Simulation summary

According to r2SCAN with the gap of HSE06, with independent particles, AgSi2SbAs2 (space group Cmc21) has an imaginary part of the film's refractive index at 365 nm of 2.35 and a film refractive index at 365 nm of 3.72.
According to r2SCAN+U, with independent particles, Mn7RuO16 (space group Cmmm, No. 65) has an imaginary part of the film's refractive index at 365 nm of 1.80 and a film refractive index at 365 nm of 3.01.
At the r2SCAN+U with the gap of HSE06, with independent particles level, YCuO3 (space group Pnma, No. 62) shows an imaginary part of the film's refractive index at 365 nm of 1.43 and a film refractive index at 365 nm of 2.59.
At the r2SCAN, with independent particles level, MgV2B6 (space group P6/mmm, No. 191) shows an imaginary part of the film's refractive index at 365 nm of 2.08 and a film refractive index at 365 nm of 2.38.
At the r2SCAN+U, with independent particles level, Nb3V2O6 (space group P6_3/mcm, No. 193) shows an imaginary part of the film's refractive index at 365 nm of 1.78 and a film refractive index at 365 nm of 2.82.
At the r2SCAN with the gap of HSE06, with independent particles level, Hf2RhIrBi2 (space group P-4m2, No. 115) shows an imaginary part of the film's refractive index at 365 nm of 2.55 and a film refractive index at 365 nm of 4.32.
According to r2SCAN+rVV10 with the gap of HSE06, with independent particles, NaLi3Ag2Sb2 (space group P-4m2, No. 115) has an imaginary part of the film's refractive index at 365 nm of 2.20 and a film refractive index at 365 nm of 4.00.
According to r2SCAN with the gap of HSE06, with independent particles, β-platinum dioxide has an imaginary part of the film's refractive index at 365 nm of 1.02 and a film refractive index at 365 nm of 2.67.
At the r2SCAN, with independent particles level, InSn2Sb (space group R3m) shows an imaginary part of the film's refractive index at 365 nm of 2.91 and a film refractive index at 365 nm of 3.36.
At the r2SCAN, with independent particles level, Ba2PdO2F2 (space group I4/mmm, No. 139) shows an imaginary part of the film's refractive index at 365 nm of 0.48 and a film refractive index at 365 nm of 2.18.
According to r2SCAN, with independent particles, CuTaSe2 (space group P6_3mc, No. 186) has an imaginary part of the film's refractive index at 365 nm of 1.52 and a film refractive index at 365 nm of 3.47.
At the r2SCAN with the gap of HSE06, with independent particles level, CaMg2Bi2 (space group P-3m1, No. 164) shows an imaginary part of the film's refractive index at 365 nm of 3.10 and a film refractive index at 365 nm of 3.43.